F⁻-mediated splitting of Si(OH)F2-OSiH3 (SiO2 model cluster) at its Si–O bond under aqueous conditions (associative pathway, 3 additional explicit waters, etchant concentration 1 mol/L) was studied in B3LYP-D4/C-PCM (remark: this method missed its lab check), where its ΔG(lower → upper point) at T = 25 °C using the barrier-determining pair from ωB97M-V equals 69.0 kJ/mol.

the aqueous cleavage of the Ti-N bond of Ti(OH)3-NHTi(OH)3 (a cluster model of the oxidised surface of a nitride of Ti) by H2SO4 (3 further explicit waters, etchant at 1 mol/L, its parts already together, a path on which the metal first binds the new group) was studied in B3LYP-D4/C-PCM (remark: this method missed its lab check; rough, as its top isn't a saddle; the metal has fewer neighbors than in many solids, so may react far more easily than its film; the metal may hold too few waters; ωB97M-V's barriers on metals are below measured ones; forms with a further bridge, which can be much lower, were left out), where its ΔG(lower → upper point) at T = 25 °C using the barrier-determining pair from ωB97M-V equals 47.4 kJ/mol.

Within B3LYP-D4/C-PCM, Ta–O bond cleavage in TaO(OH)2-OTaO(OH)2 (Ta2O5 cluster model) by two HF molecules in aqueous solution (via initial addition of the incoming ligand to the metal, 1 M etchant as a preformed complex, 3 added explicit waters) (remark: this method missed its lab check; the metal has fewer neighbors than in many solids, so may react far more easily than its film; the metal may hold too few waters; ωB97M-V's barriers on metals are below measured ones; forms with a further bridge, which can be much lower, were left out) is found to have a ΔG(lower → upper point) at T = 25 °C using the barrier-determining pair from ωB97M-V of 75.0 kJ/mol.

Within B3LYP-D4/C-PCM, Si–Sn bond oxidation by peracetic acid in water (Si(OH)3–SnH3 cluster model of SiGeSn) (reactants plus 3 explicit H2O, etchant conc. 1 M, multistep oxidative route) (remark: this method missed its lab check) is found to have a ΔG(lower → upper point) at T = 25 °C using the barrier-determining pair from ωB97M-V of 76.3 kJ/mol.

the aqueous Si(NH2)3-N(CH3)SiH3 + H3PO4 reaction (Si–N cleavage, SiCN cluster model) (associative pathway, 3 additional explicit waters, etchant concentration 1 mol/L) was studied in B3LYP-D4/C-PCM (remark: this method missed its lab check; probably overstates the barrier, as another protonated group would leave first; ωB97M-V's Si-N barriers are far below those from measured etch rates), where its ΔG(lower → upper point) at T = 25 °C using the barrier-determining pair from ωB97M-V equals 42.4 kJ/mol.

Within B3LYP-D4/C-PCM, the cleavage of the Si–Si bond in the Si cluster model Si(SiH3)F2-SiH3 by H3PO4 in water (associative pathway, 3 additional explicit waters, etchant concentration 1 mol/L) (remark: this method missed its lab check) is found to have a ΔG(lower → upper point) at T = 25 °C using the barrier-determining pair from ωB97M-V of 106.1 kJ/mol.

Within B3LYP-D4/C-PCM, the aqueous cleavage of the Si-Si bond of Si(OH)-Si at a corner of a ten-atom cage cut from silicon and capped with H, as on a (111) face (a cluster model of silicon) by HF2⁻ (3 further explicit waters, etchant at 1 mol/L, associative path) (remark: this method missed its lab check) is found to have a ΔG(lower → upper point) at T = 25 °C using the barrier-determining pair from ωB97M-V of 84.9 kJ/mol.

aqueous-phase B–F bond cleavage in [B(OH)3-F]⁻ by H2O with assistance from HF (3 additional explicit water molecules, 1 M etchant, dissociative pathway) was studied in B3LYP-D4/C-PCM (remark: this method missed its lab check), where its ΔG(lower → upper point) at T = 25 °C using the barrier-determining pair from ωB97M-V equals 28.9 kJ/mol.

Within B3LYP-D4/C-PCM, the aqueous cleavage of the Si-Cl bond of SiH(SiH3)2-Cl (a cluster model of silicon after a halogen's etch) by HF2⁻ (3 further explicit waters, etchant at 1 mol/L, associative path) (remark: this method missed its lab check; rough, as its top isn't a saddle) is found to have a ΔG(lower → upper point) at T = 25 °C using the barrier-determining pair from ωB97M-V of 32.4 kJ/mol.

aqueous-phase Si–N bond cleavage by H2O in the silicon nitride model cluster Si(NHSiH3)2(NH2)-NH2 (extra explicit H2O: 3, medium: pure water, mechanism: associative) was studied in B3LYP-D4/C-PCM (remark: this method missed its lab check; ωB97M-V's Si-N barriers are far below those from measured etch rates), where its ΔG(lower → upper point) at T = 25 °C using the barrier-determining pair from ωB97M-V equals 77.3 kJ/mol.

Within B3LYP-D4/C-PCM, the splitting of the germanium–hydrogen bond of Ge(SiH3)2F–H (a cluster mimicking SiGe) by the OH⁻ anion in water (associative pathway, 3 additional explicit waters, etchant concentration 1 mol/L) (remark: this method missed its lab check; ωB97M-V's barriers for Ge and SiGe are far above those from measured etch rates) is found to have a ΔG(lower → upper point) at T = 25 °C using the barrier-determining pair from ωB97M-V of 95.5 kJ/mol.

the aqueous cleavage of the Si-O bond of Si(OH)2-O in the ring Si(OH)2O(Si(OH)2O) (a cluster model of strained SiO2) by acid hydrolysis with H3O⁺ (3 further explicit waters, etchant at 1 mol/L, associative path) was studied in B3LYP-D4/C-PCM (remark: this method missed its lab check; the vibrations don't confirm a saddle; probably too high, as the hydronium must stay beside the bond), where its ΔG(lower → upper point) at T = 25 °C using the barrier-determining pair from ωB97M-V equals 40.6 kJ/mol.